Computed values

Crystal	Theory	Result
Si jump along O-Si⁴⁺-O around site 4 (Si-O-Si bond angles of 124° and 127°) in Si(111)/SiO2 interface model A strained by -5.0%	PET-MAD (a learned potential)	formation energy (reference: atom in c-Si) 4.39 eV; energy difference for the hop (final minus initial) 0.306 eV
boron jump along the Si⁰-Si²⁺-O linkage with its Si²⁺ replaced by Ge in model A of the Si(001)-SiO2 interface (entry 32, Si-Si = 2.36 Å, Si-O-Si = 142°)	PET-MAD (a learned potential)	formation energy (reference: atom in c-Si) 3.34 eV; energy difference for the hop (final minus initial) -1.68 eV
Si hopping along CH2(for O)-Si⁴⁺-CH2(for O) at a Si(001)/SiO2 interface, model A (around 6: Si-O-Si 131° and 137°)	PET-MAD (a learned potential)	formation energy (reference: atom in c-Si) 4.95 eV; energy difference for the hop (final minus initial) -2.03 eV
single P atom hopping along the O-Si⁴⁺-O unit at site 5, with Si-O-Si bond angles of 129° and 154°, in model C of the SiO2/Si(110) interface	PET-MAD (a learned potential)	formation energy (reference: atom in c-Si) 4.07 eV; energy difference for the hop (final minus initial) -0.390 eV
Si(110)/SiO2 interface model C at a strain of +1.0% with one Ge atom hopping along Si(3+)-NH-Ge (NH replacing O, Ge replacing Si(4+), across #3, 130° Si-O-Si angle)	DFT-HSE06	formation energy (reference: atom in c-Si) 4.16 eV; energy difference for the hop (final minus initial) -1.25 eV
Sn hopping along Ge(for Si⁴⁺)-O-Sn(for Si⁴⁺) in amorphous SiO2, model A (across 18: Si-O-Si 132°)	PET-MAD (a learned potential)	formation energy (reference: atom in c-Si) 0.398 eV; energy difference for the hop (final minus initial) -0.828 eV
interfacial Pb migration in Si(110)/SiO2 at ε = -0.1% (model A, O–Si⁴⁺–O path around site 8, θ(Si–O–Si) = 129° and 153°)	PET-MAD (a learned potential)	formation energy (reference: atom in c-Si) 2.36 eV; energy difference for the hop (final minus initial) 0.022 eV
S migrating along Ge-Si¹⁺-O (Ge substituting for Si⁰) at the Si(110)/SiO2 interface (model C, entry 45, Si-Si bond length 2.39 Å, Si-O-Si bond angle 141°)	DFT-HSE06	formation energy (reference: atom in c-Si) -0.583 eV; energy difference for the hop (final minus initial) 1.34 eV; migration energy 1.72 eV
Na hopping along Si²⁺-O-Si⁴⁺ at a Si(001)/SiO2 interface, model A (across 15: Si-O-Si 142°)	DFT-HSE06	formation energy (reference: atom in c-Si) -2.76 eV; energy difference for the hop (final minus initial) 0.932 eV; migration energy 1.28 eV
-1.2%-strained Si(110)/SiO2 interface model A with Sb migrating across site 19 on the Si³⁺–O–Si⁴⁺ path (θ(Si–O–Si) = 143°)	r²SCAN (VASP, on a learned potential's structure)	formation energy (reference: atom in c-Si) 3.98 eV; energy difference for the hop (final minus initial) -1.83 eV; migration energy 0.221 eV
Ge hopping along O-Si⁴⁺-O in amorphous SiO2 with an oxygen vacancy (around 136: Si-O-Si 166° and 150°) at +4.0% strain	PET-MAD (a learned potential)	formation energy (reference: atom in c-Si) 1.98 eV; energy difference for the hop (final minus initial) 2.40 eV
C making the Si(0)-Si(+3)-O diffusion jump at the (110)-oriented Si/SiO2 boundary subjected to -7.0% strain (structural model A, entry no. 8: 2.34 Å Si-Si bond, 134° Si-O-Si angle)	PET-MAD (a learned potential)	formation energy (reference: atom in c-Si) 0.244 eV; energy difference for the hop (final minus initial) 4.44 eV
Si(001)–SiO2 interface model B with P migrating via Si³⁺–O–Ge_Si (substitutional Ge at a Si³⁺ position, crossing no. 6, θ(Si–O–Si) = 137°)	r²SCAN (VASP, relaxed, arrangements: 3)	formation energy (reference: atom in c-Si) 3.89 eV; energy difference for the hop (final minus initial) -0.207 eV
-3.8%-strained Si(111)/SiO2 interface model A with Bi migrating across site 33 on the Si³⁺–O–Si⁴⁺ path (θ(Si–O–Si) = 149°)	PET-MAD (a learned potential)	formation energy (reference: atom in c-Si) 3.27 eV; energy difference for the hop (final minus initial) 3.40 eV
As jump along Si(0)-Si(2+)-O in model A of the SiO2/Si(111) interface (entry 8, Si-Si bond length 2.41 Å, Si-O-Si bond angle 130°) at an applied strain of -2.0%	HSE06 (VASP, on relaxed structures, arrangements: 3)	formation energy (reference: atom in c-Si) 2.26 eV; energy difference for the hop (final minus initial) 0.873 eV
Si hopping along O-Ge(for Si⁴⁺)-NH(for O) at a Si(110)/SiO2 interface, model D (around 28: Si-O-Si 158° and 135°) at +3.0% strain	PET-MAD (a learned potential)	formation energy (reference: atom in c-Si) 2.54 eV; energy difference for the hop (final minus initial) -0.637 eV
Pb migration along the O–Ge–O path (Ge substituting for Si⁴⁺) at the Si(001)/SiO2 interface (model A, around site 8, Si–O–Si angles of 134° and 125°)	DFT-HSE06	formation energy (reference: atom in c-Si) 1.61 eV; energy difference for the hop (final minus initial) -0.941 eV; migration energy 0.214 eV
Pb hopping along Si⁰-Sn(for Si²⁺)-O at a rough Si(001)/SiO2 interface (entry 7: Si-Si 2.40 Å, Si-O-Si 132°) at +3.0% strain	DFT-HSE06	formation energy (reference: atom in c-Si) 0.874 eV; energy difference for the hop (final minus initial) -0.945 eV
sulfur migrating across the O–Si(IV)–O unit around site 105 (144° and 167° Si–O–Si bridges) in SiO2 glass with a single oxygen vacancy and an applied strain of +1.0%	PET-MAD (a learned potential)	formation energy (reference: atom in c-Si) 1.82 eV; energy difference for the hop (final minus initial) -0.709 eV
Ar diffusion via C(Si⁰ site)→Si²⁺→O in Si(001)/SiO2 interface model A (entry 15, d(Si–Si) = 2.34 Å, ∠Si–O–Si = 138°)	PET-MAD (a learned potential)	formation energy (reference: atom in c-Si) -5.37 eV; migration energy 0.275 eV
Pd migration along Si⁴⁺-O-Si⁴⁺ in a-SiO2 (model D, site 18, Si-O-Si bond angle 124°)	PET-MAD (a learned potential)	formation energy (reference: atom in c-Si) 3.56 eV; migration energy 0.112 eV
B hopping along Ge(for Si²⁺)-O-C(for Si³⁺) at a Si(001)/SiO2 interface, model B (across 19: Si-O-Si 148°) at +5.0% strain	HSE06 (VASP, on relaxed structures)	formation energy (reference: atom in c-Si) 1.57 eV; energy difference for the hop (final minus initial) -1.38 eV
O jump along Si(0)–Si(II)–NH (one O replaced by NH) in model A of the interface between Si(111) and SiO2 (case 71, Si–Si distance 2.41 Å, Si–O–Si angle 148°) strained by -3.0%	DFT-HSE06	formation energy (reference: atom in c-Si) -1.14 eV; energy difference for the hop (final minus initial) 3.87 eV
Li hopping along Si²⁺-O-Si⁴⁺ at a Si(001)/SiO2 interface, model A (across 3: Si-O-Si 126°)	PET-MAD (a learned potential)	formation energy (reference: atom in c-Si) -0.942 eV; migration energy 0.0436 eV
K migrating along O-Si⁴⁺-O in a-SiO2 (model D, around site 14, Si-O-Si angles 115° and 120°)	PET-MAD (a learned potential)	formation energy (reference: atom in c-Si) -7.43 eV; energy difference for the hop (final minus initial) 0.977 eV
O hopping along O-Si⁴⁺-O in amorphous SiO2, model C (around 60: Si-O-Si 131° and 129°)	DFT-HSE06	formation energy (reference: atom in c-Si) 4.34 eV; energy difference for the hop (final minus initial) 0.155 eV; migration energy 2.65 eV
Si migration along the O–Ge–O pathway (Ge substituted for Si⁴⁺) at the Si(110)/SiO2 interface (model B, around site 20, Si–O–Si angles of 138° and 142°)	PET-MAD (a learned potential)	formation energy (reference: atom in c-Si) 3.84 eV; energy difference for the hop (final minus initial) -1.03 eV
N diffusion step along O-Si⁴⁺-O in a-SiO2 (model A, site 144, θ(Si-O-Si) = 174°, 131°)	PET-MAD (a learned potential)	formation energy (reference: atom in c-Si) 4.26 eV; energy difference for the hop (final minus initial) -0.141 eV
B hopping along O-Si⁴⁺-O at a Si(001)/SiO2 interface, model B (around 4: Si-O-Si 125° and 131°)	r²SCAN (VASP, on a learned potential's structure, mesh: 2)	formation energy (reference: atom in c-Si) 1.53 eV; energy difference for the hop (final minus initial) 2.00 eV
Pb hopping along Ge(for Si⁰)-Si¹⁺-CH2(for O) at a Si(110)/SiO2 interface, model C (entry 45: Si-Si 2.39 Å, Si-O-Si 141°) at +3.2% strain	DFT-HSE06	formation energy (reference: atom in c-Si) 2.56 eV; energy difference for the hop (final minus initial) -0.859 eV
silicon diffusion from Si²⁺ via O to substitutional C on the Si³⁺ site in model D of the Si(110)/SiO2 interface (across-type hop 12, ∠Si–O–Si = 134°)	DFT-HSE06	formation energy (reference: atom in c-Si) 2.49 eV; energy difference for the hop (final minus initial) -0.930 eV
aluminum diffusion via Si¹⁺–Si¹⁺–O in model A of the Si(110)/SiO2 interface (entry 61, d(Si–Si) = 2.31 Å, ∠Si–O–Si = 150°)	r²SCAN (VASP, on a learned potential's structure, mesh: 2)	formation energy (reference: atom in c-Si) 3.13 eV; migration energy 0 eV